Simulation summary

BaCuP (P-6m2) by r2SCAN shifted to the HSE06 gap → computed absorption onset energy minus bandgap 1.23 eV, photon energy at which the direct absorption coefficient reaches 10 μm⁻¹ 2.11 eV, direct absorption coefficient at 589 nm 9.7 per μm, ideal solar cell efficiency η (thickness L = 0.5 μm, direct absorption) 5.9 %
CeNa2Rb2Se4 (C2/m) by r2SCAN+rVV10 shifted to the HSE06 gap → computed absorption onset energy minus bandgap 0.31 eV, photon energy at which the direct absorption coefficient reaches 10 μm⁻¹ 2.25 eV, direct absorption coefficient at 589 nm 5.0 per μm, ideal solar cell efficiency η (thickness L = 0.5 μm, direct absorption) 18.2 %